Within r2SCAN+rVV10, Ge4As2Te7 [R-3m, no. 166] is found to have a D_calc of 6.27 g/cm³, an energy relative to competing phases of 37 meV atom⁻¹ and a cohesive energy E_c of 3.06 eV/atom. Experiment gives it a density of 6.3 g/cm³ (trigonal, X-ray density).
A (1 0 0)-oriented surface of Zr8ON2 [C2/m, no. 12] was studied in r²SCAN, where its work function φ equals 3.41 eV.
YInO3 (yttrium indate) [P63cm, no. 185] was studied in r2SCAN+rVV10, where its D_calc equals 6.01 g/cm³, its energy relative to competing phases equals 4 meV atom⁻¹ and its cohesive energy E_c equals 6.00 eV/atom.
The (111) surface of NiCu3 [Pm-3m] was studied in RPBE, where its H adsorption energy (RPBE) equals -0.336 eV, its CO adsorption energy using the revised PBE functional of Hammer, Hansen and Nørskov equals -1.49 eV and its DFT-RPBE adsorption energy of atomic hydrogen minus that of CO equals 1.15 eV.
A (3 1 0)-oriented surface of Sc3PbC [Pm-3m, no. 221] was studied in r²SCAN, where its work function φ equals 3.10 eV.
Within r²SCAN, the (001) surface of Ba3Sb2O6 [P-1] is found to have a surface energy per unit area of 0.15 J m-2.
A (1 1 0)-oriented surface of Au2TiAl [Fm-3m, no. 225] was studied in GGA-PBEsol, where its work function φ equals 4.63 eV.
HfZrO [P-31m, no. 162] was studied in r²SCAN, where its magnetic moment equals 0.00 μB/atom.
Mg8CdIr7F48 [R-3] was studied in r²SCAN, where its bulk modulus B equals 30 GPa.
Sr24W7AsO48 [P-1, no. 2] was studied in r2SCANh, where its D_calc equals 6.22 g/cm³.
A (01-12)-oriented surface of IrSi64 [R-3m, no. 166] was studied in r²SCAN, where its work function φ equals 4.84 eV.
Within r2SCAN+rVV10, Zn2GaO2N [P63mc, no. 186] is found to have a D_calc of 5.88 g/cm³, an energy relative to competing phases of 4 meV atom⁻¹ and a cohesive energy E_c of 4.14 eV/atom.
Within r²SCAN, SrLu2O4 (strontium lutetium oxide) [Pnma, no. 62] is found to have a D_calc of 8.56 g/cm³, an energy relative to competing phases of -26 meV atom⁻¹ and a cohesive energy E_c of 6.75 eV/atom.
Within r2SCAN+U, Ca8HoCr7F40 [P-1, no. 2] is found to have an enthalpy of formation of -3.65 eV/atom.
A (2 1 0)-oriented surface of LiCaP [Pnma, no. 62] was studied in r2SCAN+rVV10 (remark: about 1.7 eV less on a face of like energy), where its depth of the conduction band minimum below the vacuum level in semilocal DFT equals 2.58 eV and its semilocal ionisation potential IP = E_vac − E_V equals 4.18 eV.
Within r²SCAN, the (211) surface of Ba2In2O5 [Ima2] is found to have a surface energy per unit area of 1.03 J m-2.
Bi4As3Se [Pm] was studied in r2SCAN+rVV10, where its enthalpy of formation equals -0.07 eV/atom.
MgCN2 (magnesium carbodiimide) [I-42d, no. 122] was studied in HSE, where its calculated band-gap energy equals 5.46 eV.
BaTb2MgO5 [Pnma, no. 62] (ion: H, by: interstitial, directions: 1) was studied in r2SCAN (on a learned potential's structures, which DFT didn't relax again where its forces were small, with any size correction from that potential's own relaxations), where its diffusion barrier of interstitial hydrogen along the most favourable path equals 0.313 eV.
Within r²SCAN, Cu2ZnGeTe2S2 [C2, no. 5] is found to have a D_calc of 5.39 g/cm³, an energy relative to competing phases of 58 meV atom⁻¹ and a cohesive energy E_c of 3.30 eV/atom.
Within r2SCANh, Ca3Mo2O7 [Cmc21] is found to have a cell volume per atom of 12.5 Å^3/atom.
LuSc2N3 [P-3m1, no. 164] was studied in r²SCAN, where its G-modulus equals 161 GPa and its modulus of elasticity equals 382 GPa.
BaTe2O6 [Cmcm] was studied in G0W0 with spin-orbit coupling, where its calculated band-gap energy equals 4.00 eV.
Within r²SCAN, KCuSn3 [I4mm, no. 107] is found to have a magnetic moment of 0.00 μB/atom.